trirutile Ta₂VO₆, P_{O} (site 2 of 2), 1/24 substitution
functional: HISS
remark: not the ground state; doubtful
computed largest Eg near the Fermi energy: 1.490 eV

Ba₂SrB₂O₆ (C2/m, monoclinic), neutral Baᵢ, 33-atom supercell
functional: HSE06
computed largest Eg near the Fermi energy: 3.096 eV
computed highest occupied to lowest unoccupied eigenvalue gap: 3.096 eV

B-Nb₂O₅ (C2/c, monoclinic), Al_{Nb}, 1/8 substitution
functional: r2SCANh
computed largest Eg near the Fermi energy: 2.205 eV
computed highest occupied to lowest unoccupied eigenvalue gap: 2.205 eV
total magnetic moment per cell: 2 Bohr magnetons
maximum local spin moment: 0.828 Bohr magnetons
experimental value: undoped Nb2O5 (phase not stated): band gap = 3.49 eV

Au4Hf2ZrSn4 (Fmm2), In substituting for Sn (site 1 of 2), 1 in 12
functional: PBEsol
computed largest Eg near the Fermi energy: 0.244 eV
computed highest occupied to lowest unoccupied eigenvalue gap: 0.000 eV

MgCN2 (R-3m), Se substituting for Mg, 25% Se
functional: TPSSh
computed largest Eg near the Fermi energy: 2.061 eV
computed highest occupied to lowest unoccupied eigenvalue gap: 2.061 eV

CrSbSe (P213)
functional: r2SCAN0
computed largest Eg near the Fermi energy: 1.733 eV
computed highest occupied to lowest unoccupied eigenvalue gap: 1.733 eV
maximum local spin moment: 3.358 Bohr magnetons

Ba₂UMnO₆ (Fm3̄m, cubic), Ta_{U}, 1/4 substitution
functional: PBEsol+SOC
remark: doubtful: the moment doesn't fit the electron count, so bands are partly filled on this k-mesh
computed largest Eg near the Fermi energy: 0.756 eV
computed highest occupied to lowest unoccupied eigenvalue gap: 0.000 eV

SrGe₂As₂, neutral v_{Ge} in a sheet, 35-atom supercell
functional: HSE06
computed largest Eg near the Fermi energy: 0.635 eV

delafossite CuInO2 (R-3m), Pd substituting for Cu, 1 in 7
functional: HSE06
computed largest Eg near the Fermi energy: 1.300 eV
computed highest occupied to lowest unoccupied eigenvalue gap: 1.300 eV
total magnetic moment per cell: 1 Bohr magnetons
maximum local spin moment: 0.661 Bohr magnetons

Li₂NiO₃ (C2/m, monoclinic)
functional: r2SCAN+rVV10
computed largest Eg near the Fermi energy: 1.524 eV
computed highest occupied to lowest unoccupied eigenvalue gap: 1.524 eV

hawleyite (CdS), Ge_{S}, 1/16 substitution
functional: r2SCAN
computed largest Eg near the Fermi energy: 0.415 eV
computed highest occupied to lowest unoccupied eigenvalue gap: 0.000 eV
experimental value: undoped CdS (sphalerite, F-43m): band gap = 2.42 eV (298 K)

RaAl₂Te₄ (I422, tetragonal), K_{Ra}, 1/4 substitution
functional: PBEsol
computed largest Eg near the Fermi energy: 1.498 eV
computed highest occupied to lowest unoccupied eigenvalue gap: 0.000 eV

Ba₃MgFe₂O₉ (P3̄m1, trigonal)
functional: HISS
computed largest Eg near the Fermi energy: 1.527 eV
computed highest occupied to lowest unoccupied eigenvalue gap: 1.527 eV
maximum local spin moment: 2.923 Bohr magnetons

CsRbPdSe₂ (Imm2, orthorhombic), neutral Oᵢ, 35-atom supercell
functional: HSE06
computed largest Eg near the Fermi energy: 1.872 eV
computed highest occupied to lowest unoccupied eigenvalue gap: 1.872 eV

KIBr₆ (P1̄, triclinic), neutral Hᵢ, 24-atom supercell
functional: PBE0
computed largest Eg near the Fermi energy: 2.341 eV
computed highest occupied to lowest unoccupied eigenvalue gap: 2.341 eV
total magnetic moment per cell: 1 Bohr magnetons
maximum local spin moment: 0.390 Bohr magnetons

InGaAlSb₃ (P2, monoclinic), Ti_{In}, 1/4 substitution
functional: DD-PBE0
computed largest Eg near the Fermi energy: 0.603 eV
computed highest occupied to lowest unoccupied eigenvalue gap: 0.603 eV
total magnetic moment per cell: 1 Bohr magnetons
maximum local spin moment: 0.854 Bohr magnetons

Ag₂RuBr₆, isolated sheet
functional: HSE12s
computed largest Eg near the Fermi energy: 0.938 eV
maximum local spin moment: 1.715 Bohr magnetons

ordered Sn₀.₅Si₀.₂₅Ge₀.₂₅O₂ (C2, monoclinic), neutral v_{O} (site 3 of 4), 24-atom supercell
functional: HSE06@PBE
computed largest Eg near the Fermi energy: 4.115 eV
computed highest occupied to lowest unoccupied eigenvalue gap: 4.115 eV

Rb₂ReFCl₅ (I4mm, tetragonal)
functional: B3LYP
computed largest Eg near the Fermi energy: 2.837 eV
computed highest occupied to lowest unoccupied eigenvalue gap: 2.837 eV
maximum local spin moment: 1.632 Bohr magnetons

BaNiSe2O8 (R-3), P substituting for O (3-fold site), 1 in 32
functional: DD-RSH-CAM
computed largest Eg near the Fermi energy: 3.501 eV
computed highest occupied to lowest unoccupied eigenvalue gap: 3.501 eV
total magnetic moment per cell: 7 Bohr magnetons
maximum local spin moment: 1.866 Bohr magnetons

zinc-blende GaN (F-43m), V substituting for Ga, 1 in 16
functional: HSE06
remark: doubtful
computed largest Eg near the Fermi energy: 2.106 eV
experimental value: undoped GaN (zincblende, F-43m): band gap = 3.3 eV (0 K)

MgPb₃Sn₂Te₆ (P1̄, triclinic), neutral Sn_{Te} (next to 2 Mg, 3 Pb and 1 Sn), 36-atom supercell
functional: optB86b-vdW
computed largest Eg near the Fermi energy: 0.396 eV
computed highest occupied to lowest unoccupied eigenvalue gap: 0.000 eV

β-In₂S₃
functional: vdW-DF2
computed largest Eg near the Fermi energy: 0.818 eV
computed highest occupied to lowest unoccupied eigenvalue gap: 0.818 eV
experimental value: band gap = 2.0 eV (β)

Ga₂Se₃ (I4₁md, tetragonal), neutral v_{Se} (3-fold site), 40-atom supercell
functional: HSE06
computed largest Eg near the Fermi energy: 2.371 eV
computed highest occupied to lowest unoccupied eigenvalue gap: 2.371 eV
experimental value: undoped Ga2Se3 (β, Cc): band gap = 2.04 eV (77 K, indirect, electroabsorption)